Computed values

compound; symmetry; case; theory; remark; calculated band gap [eV]; experimental value
WReGa; P4/nmm; -; r²SCAN; -; 0.00; -
Ba2NiCu2N2; Cmce; -; r²SCAN; -; 0.00; -
MgSO4 (magnesium sulfate); Pnma; -; DD-r²SCANH; -; 10.62; -
Ca2CuCd2P3 (calcium copper cadmium phosphide); P63/mmc; -; HSE06; -; 1.22; -
CuAsF6 (copper(I) hexafluoroarsenate); R-3; -; r²SCAN; -; 0.11; -
La2 S2 Se1; Pnma; -; HSE06; -; 1.49; -
HfCl2 (hafnium dichloride); R-3m; -; HSE06+D3; -; 1.37; -
YPS4; P-1; -; HSE06; -; 3.05; -
CuCdI3 (copper cadmium iodide); R-3m; -; optB86b-vdW; -; 0.92; -
Sc2O3 (scandium oxide); P-3m1; non-spin-polarized; HSE06+D3; -; 5.23; Sc2O3 (Ia-3): band gap 6.0 eV (approximate)
I2 Na4 Te1; R-3m; -; DD-RSH-CAM with spin-orbit coupling; -; 4.54; -
La1 Na1 Po2; Fd-3m; -; r²SCAN+rVV10; -; 1.48; -
As1 O4 Tm1; I41/amd; -; r²SCAN; 4f levels left out; 4.81; -
PbF4 (lead tetrafluoride); I41/amd; -; optB86b-vdW; -; 1.55; -
Tl2Sn3O7 (thallium tin oxide); P-1; -; DD-r²SCANH with spin-orbit coupling; -; 3.77; -
BaCaSn; Pnma; -; HSE06; -; 0.63; -
CuGaCl4 (copper gallium chloride); P-42c; -; DD-r²SCANH with spin-orbit coupling; -; 5.41; -
Ba2AlNbO6 (barium aluminum niobate); Fm-3m; -; r²SCAN; -; 3.46; -
Be3Te2I2; P-4m2; -; HSE06; -; 3.25; -
Cu2O (cuprous oxide); Pn-3m; -; HSE06; -; 2.06; band gap 2.1 eV (cuprite)
O2 Sb1 Tl1; C2/c; -; HSE06; -; 1.79; -
Zr7N8 (zirconium nitride); Fm-3m; -; r²SCAN+rVV10; -; 0.00; -
LaRuP (lanthanum ruthenium phosphide); P4/nmm; -; r²SCAN+rVV10; -; 0.00; -
CaMg2As2 (calcium magnesium arsenide); P-3m1; -; r²SCAN; -; 1.67; -